According to HSE06, a fluorine–aluminum defect pair (F$_{\mathrm{O}}$–Al$_{\mathrm{Sc}}$) in cubic O$_{3}$Sc$_{2}$ (space group Ia-3) (lowest-energy configuration for each charge state) (remark: not checked against measurements) has a transition level above valence band (+1/0) of 5.35 eV, a pressure coefficient of the transition level's height above the valence band (+1/0) of 7 meV/GPa and a pressure coefficient of the transition level's depth below the conduction band (+1/0) of 1 meV/GPa.
According to PBEsol ΔSCF on r²SCAN+rVV10 geometries, a Si atom (bonded to 2 F, and to 3 Mo of the surface) of intact adsorbed SiF2 on clean Mo(110) (coverage 0.89 × 10¹⁴ cm⁻²) (remark: not checked against measurements) has a core-level Si 2p3/2 binding-energy shift (relative to Si bonded to 2 F in gaseous SiF2, after adding the adsorbate-free surface's work function) of -4.93 eV.
At the HSE06 level, P substituting for the Si atom at a dangling-bond site (three Si back bonds) near the HfSiO$_{4}$/Si(001) interface (0.7 Å into the silicon from its upper (001) interface with HfSiO$_{4}$ (interface 1)) (remark: one site in one model; not checked against measurements) shows a passivation reaction energy (negative if exothermic) exchanging atoms with black P and Si (Fermi level at mid-gap of Si) of -1.45 eV.
At the r²SCAN+rVV10 with PBEsol's Born charges and ε∞ level, SrHfO$_{3}$ perovskite, 2 K_Sr + 1 V_O per 8 f.u. (lowest-energy configuration found, zero stress, space group Pm, pseudocubic axes a ≤ b ≤ c, single-domain response at 0 K and constant strain) (remark: not checked against measurements) shows a permittivity between fields of ±1 MV/cm (along a) of 26.3, a polarization induced by 1 MV/cm (along a, in the stiffer sense) of 2.22 μC/cm², an energy density stored at 1 MV/cm (along a, in the stiffer sense) of 1.10 J/cm³, a polarization induced by 1 MV/cm (along a, in the softer sense) of 2.26 μC/cm² and an energy density stored at 1 MV/cm (along a, in the softer sense) of 1.13 J/cm³.
At the r²SCAN level, a Zn atom (bonded to 3 O; to 4 O without the defect; 2.04 Å from the defect) at an O vacancy (charge 0; the missing O was bonded to 5 Zn; nearest metals Zn at 1.7 Å, Zn at 1.8 Å, Zn at 2.0 Å, Zn at 2.1 Å and Zn at 2.5 Å) in amorphous In-Zn oxide (In:Zn = 1:2) (remark: such values missed their lab check; a learned potential made the glass; it may ionize in a larger cell) shows a quadrupole coupling C_Q of ⁶⁷Zn of 28.2 MHz and a field-gradient asymmetry η of 0.58.
According to B2GP-PLYP-D3(BJ)//ωB97X-D3(BJ), the NiPr$_{2}$⁻ + LaCl$_{2}$ fragmentation channel in DEA to gaseous LaCl$_{2}$(NiPr$_{2}$) (remark: not checked against measurements) has a thermochemical threshold energy at 0 K of 3.14 eV.
According to RPBE//rev-vdW-DF2, Rh(100) with adsorbed CHCF$_{2}$ (remark: the same calculation in rev-vdW-DF2 missed its lab check) has a formation energy (against CH4(g), HF(g) and H2(g)) of 3.99 eV.
At the r²SCAN level, dissolved Bi in NbAl3 (space group I4/mmm) (rich limits set by the pure elements or spontaneous vacancies, ignoring other compounds) (remark: this method missed its lab check) shows an equilibrium activation energy of diffusion by Al vacancies, from its most stable site (Nb-rich) of 2.10 eV and an equilibrium activation energy of diffusion by Al vacancies, from its most stable site (Al-rich) of 2.74 eV.
According to HSE06, K-doped polar orthorhombic Hf$_{0.5}$Zr$_{0.5}$O$_{2}$ (Pca2₁) with K on 6.25% of cation sites and charge-compensating vacancies on 4.69% of O sites (no applied stress, one SQS realization with cell contents Hf$_{15}$Zr$_{15}$K$_{2}$O$_{61}$) (remark: not checked against measurements; a more distorted form of the stress-free polar phase is lower) has a Hill bulk modulus of 187 GPa and a Hill shear modulus of 94 GPa.
According to r²SCAN, a zinc–carbon defect pair (Zn$_{\mathrm{Al}}$–C$_{\mathrm{Al}}$) in alpha-Al$_{2}$O$_{3}$ (lowest-energy configuration for each charge state) (remark: not checked against measurements) has a relaxation volume (charge +1, Fermi level at the valence band top) of 6.4 Å³ and a relaxation volume (charge +1, Fermi level at the conduction band bottom) of 14.3 Å³.
At the HSE06 level, a Si atom (bonded to 2 Si at 2.35 Å and 1 Ge at 2.55 Å; 2.0 Å from the defect's centre; 7.9 Å into the Si0.75Ge0.25 from the interface) at a Si vacancy (charge 0; 8.9 Å into the Si0.75Ge0.25 from the interface) in a stack of SiO$_{2}$-capped Si$_{0.75}$Ge$_{0.25}$(001) pseudomorphically strained to silicon (remark: one small model of the interface; the alloy is an ordered stand-in) shows an intrinsic-atomic-orbital (IAO) charge of Si (ground state) of -0.01 e.
At the rev-vdW-DF2//r²SCAN+rVV10 level, the reaction In* + 3 F* + 2 THF(g) → In vacancy + InF3(THF)2(g) at a top In atom (originally bonded to 3 O and 3 F) on fluorinated bixbyite In$_{2}$O$_{3}$(111) with 3.4 F/nm² (1.78 nm² surface cell) (remark: not checked against measurements) shows an overall reaction energy per atom removed of 3.47 eV.
According to PBEsol, Ni on Al's site at the 1/2⟨110⟩ 60° dislocation in Al (space group Fm-3m) (Burgers vector 1/2⟨110⟩, line along ⟨110⟩, glide plane (111), one defect per 8.5 Å of line) (remark: the same calculation in r2SCAN missed its lab check) has a binding energy to the dislocation (positive if they attract) of 0.35 eV.
According to r²SCAN+rVV10 with HSE06 band edges, a substitutional rhenium impurity at the bismuth site in BiSbTe$_{3}$ (space group P2/m) (ordered alloy) (remark: an unsure finite-size correction; a charge may not be stable; such peaks were too low in GaN; this method missed its lab check on levels) has an emission peak if radiative (hole capture at charge 0) of 0.36 eV.
At the r²SCAN molecular dynamics level, one impact of a neutral 50 eV Ar atom on Br-Si(100)(2×1) with one Si-Br bond on each dimer atom (normal incidence, aimed 0.1 Å from the highest Si atom, on a line passing 0.77 Å from an Br 2.1 Å above the top and 0.10 Å from an Si at the top, slab at 0 K, depths below the host's highest atom, negative above it) (remark: one trajectory, not a mean) shows a kinetic energy of the projectile (at 24.8 fs) of 17.90 eV, a kinetic energy of the projectile (at 31.5 fs) of 19.41 eV, a kinetic energy of the projectile (at 56.5 fs) of 4.94 eV, a kinetic energy of the projectile (at 83.8 fs) of 4.25 eV, a kinetic energy of the projectile (at 118.8 fs) of 3.37 eV and a kinetic energy of the projectile (at 148.8 fs) of 3.71 eV.
According to r²SCAN ΔSCF on r²SCAN+rVV10 geometries, a Ga atom (in CH3Ga; bonded to C, and to 3 Ta of the surface) of reacted GaMe3 (split into CH3Ga (on Ta) and 2 × CH3 (on Ta)) on bare Ta(110) (coverage 0.81 per nm²) (remark: its lab check passed, but had no case like this; its calibration, in a metal, may not carry over; other products may be lower) has a core-level Ga 2p3/2 binding energy (from the Fermi level, calibrated to one measured line) of 1115.97 eV.
According to r²SCAN+rVV10, the band of the N-C stretch of CH3 bonded to N (mixed with the N-C stretch of CH2 bonded to C and N; the higher in wavenumber of 2 such; one mode per cell) at the reacting site after the step Hf(NEtMe)4 → Hf(NEtMe)3* + NEtMe* on pristine β-Si$_{3}$N$_{4}$(0001) (cell area 1.5 nm²) (remark: such values missed their lab check in r2SCAN+rVV10; the product may have lower forms) has a harmonic wavenumber of 1035 cm-1 and a harmonic wavenumber with D in place of H of 866 cm-1.
At the r²SCAN ΔSCF on r²SCAN+rVV10 geometries level, a C atom (bonded to O and 2 C, and to O of the surface) of intact adsorbed hexafluoroacetylacetone (enol) on bare β-Ga$_{2}$O$_{3}$ (010) surface (coverage 0.73 × 10¹⁴ cm⁻²) (remark: not checked against measurements; the surface is metastable, as it has a lower form; at best metastable, as a reacted form is lower; a bond of the surface opens) shows a core-level C 1s binding-energy shift (relative to C bonded to O and 2 C in gaseous Hhfac, 1.23, 1.43 and 1.54 Å from its heavy neighbours) of 0.09 eV, an initial-state part of the C 1s shift (relative to C bonded to O and 2 C in gaseous Hhfac, 1.23, 1.43 and 1.54 Å from its heavy neighbours) of 1.21 eV and a final-state (screening) part of the C 1s shift (relative to C bonded to O and 2 C in gaseous Hhfac, 1.23, 1.43 and 1.54 Å from its heavy neighbours) of -1.12 eV.
At the CCSD(T)//ωB97X-D3(BJ) level, the homogeneous gas reaction SiH$_{2}$Cl$_{2}$ + SiHCl → SiH$_{2}$ClSiHCl$_{2}$ (bond insertion) shows a reaction enthalpy at 298 K of -179.0 kJ/mol.
According to r²SCAN+rVV10 on r²SCAN geometries, an extra W atom in amorphous HfAl2O5 (charge +1, Fermi level at mid-gap, mean over cells' lowest sites) (remark: not checked against measurements; a learned potential made the glass; the glass settled further in some cells) has a solution energy (against bulk W) of 4.07 eV and a solution energy (against a free W atom) of -4.28 eV.
According to r²SCAN, a selenium–beryllium defect pair (Se$_{\mathrm{As}}$–Be$_{\mathrm{Ga}}$) in GaAs (gallium arsenide) (charge 0, atom: Ga with 3 As at 2.44 to 2.45 Å and 1 Se at 2.55 Å, 2.6 Å from the defect) has a Bader charge of Ga (ground state) of 0.72 e and a change in the Bader charge of Ga (from the perfect crystal) of 0.05 e.
According to r²SCAN, an O atom (bonded to 1 In and 3 Zn; 3.03 Å from the defect) at interstitial H (charge +1; as a hydroxyl; nearest metals Zn at 2.3 Å, Zn at 2.4 Å, In at 2.7 Å, Zn at 2.9 Å and Zn at 3.2 Å) in a-In-Zn-O (cation ratio In:Zn = 1:3) (remark: such values missed their lab check; a learned potential made the glass; includes a lasting rearrangement of the glass; the sign means little, as η is near 1) has a quadrupole coupling C_Q of ¹⁷O of -2.37 MHz and a field-gradient asymmetry η of 0.92.
At the r²SCAN-D4//ωB97X-D3(BJ) level, the gas-phase dissociative electron attachment e⁻ + MgCpPh → MgPh⁻ + Cp (remark: not checked against measurements) shows a thermochemical threshold energy at 0 K of 2.44 eV.
According to HSE06 on r²SCAN geometries, an O atom (bonded to 1 Ga and 2 Zn; 3.45 Å from the defect) at an O vacancy holding one H (charge -1; as H on metal; the missing O was bonded to 1 Ga and 2 Zn; nearest metals Zn at 1.5 Å, Ga at 1.6 Å, Zn at 1.9 Å, Ga at 3.2 Å and Zn at 3.2 Å) in a-Ga-Zn-O (cation ratio Ga:Zn = 1:2) (remark: such values missed their lab check; a learned potential made the glass; metals trap two of the electrons, and in HSE06 such forms are almost never as stable as charge +1; the sign means little, as η is near 1) has a quadrupole coupling C_Q of ¹⁷O of 4.83 MHz.